First-principles data

We ran r²SCAN on the (10-1) surface of Cs2H2O14P4Si [#2] (terminated by H (out of HP) over O, Cs, O, P (out of HP) and O, from the bulk band edges) and found that its CBM depth below vacuum is 0.50 eV.
We ran r²SCAN on the oxygen-gallium pair (O_i–Ga_In) in bixbyite diindium trioxide [#206] (remark: Ga_In–O_i(-2) is lower with its parts further apart; at or just beyond a band edge in HSE06) and found that its E(0/2−) - E_VBM is 2.00 eV.
We ran r²SCAN on the (01-12) surface of B2O6SrZr [#148] (terminated by O over B, O, O and SrZr, from the bulk band edges) and found that its CBM depth below vacuum is 2.39 eV.
We ran HSE on a palladium interstitial in Pd3Rb2Se4 [#70] (remark: further charges may be stable) and found that its E(+/0) - E_VBM is 0.54 eV and its donor ionization energy (+/0) is 1.09 eV.